Task: estimate the HSE06 on r2SCAN geometries result for an In atom (neighbours O at 2.12, 2.16, 2.17, 2.25, 2.38 and 2.39 Å; nearest metal Zn at 3.20 Å; 4.92 Å from the defect) at an O vacancy (charge +1; the missing O was bonded to 1 Ga and 3 Zn; nearest metals Zn at 1.8 Å, Zn at 1.9 Å, Zn at 2.6 Å, Ga at 3.0 Å and In at 3.4 Å) in amorphous InGaZnO4 (remark: a learned potential made the glass; this form is never the stable one in HSE06).
Answer: local s spin magnetization inside the PAW sphere 0.002 electrons, p spin population ρp inside the atom's PAW sphere 0.000 electrons and on-site d spin population (PAW sphere) 0.000 electrons